Compound & Symmetry & Case & Method & Remark & Result \\
\hline
orthorhombic Tl$_3$PS$_4$ & Pnma & (0 1 1) surface, outermost layer S, subsurface S, from the bulk band edges & hybrid DFT (HSE06) & - & E$_{vac}$ − E$_{CBM}$ 3.15 eV \\
hexagonal Ca(OH)Cl & P6$_3$mc & (11$\bar{2}$0) surface, outermost layer Ca(OH)Cl, subsurface Ca(OH)Cl, from the bulk band edges & DFT (r2SCAN) & - & E$_{vac}$ − E$_{CBM}$ 0.76 eV \\
double perovskite Sr$_2$CoNbO$_6$ & Fm$\bar{3}$m & (1 1 1) surface, outermost layer a half-occupied layer of Co, subsurface SrO$_3$, from the bulk band edges & hybrid DFT (HSE06) & - & ionization potential 5.88 eV \\
monoclinic mercury zinc sulfide (HgZnS$_2$) & Cm & S self-interstitial (S$_{\mathrm{i}}$), growth conditions giving the lowest defect formation energy & r2SCAN with HSE06 band edges & further charges may be stable & charge-state +3 formation energy (E$_F$ at the VB maximum) 0.56 eV; charge-state +2 formation energy (E$_F$ at the VB maximum) 0.42 eV; charge-state +1 formation energy (E$_F$ at the VB maximum) 1.17 eV; charge-state 0 formation energy (E$_F$ at the VB maximum) 1.81 eV \\
cubic Mg$_3$SbN & Pm$\bar{3}$m & (1 0 0) surface, outermost layer a half-occupied layer of MgSb, subsurface Mg$_2$N, from the bulk band edges & DFT (r2SCAN) & - & ionization potential 4.66 eV \\
hexagonal zirconium molybdenum phosphide (ZrMoP) & P$\bar{6}$2m & - & DFT (r2SCAN) & - & first-neighbor distance r(Mo–P) 2.45 Å; first-neighbor distance r(Zr–P) 2.73 Å \\
orthorhombic barium copper oxide (BaCu$_3$O$_4$) & Cmmm & (1 1 1) surface, outermost layer O, subsurface Cu & DFT (r2SCAN) & - & atom-projected moment m of the Cu atoms closest to the surface 0.46 μB \\
Ba2PtZn3 & Fmmm & (001) surface, ending in half a plane of Ba over 2 Zn & DFT (r2SCAN) & - & surface relaxation Δz of the outer Ba atoms (relative to the slab center, outward positive) -0.15 Å \\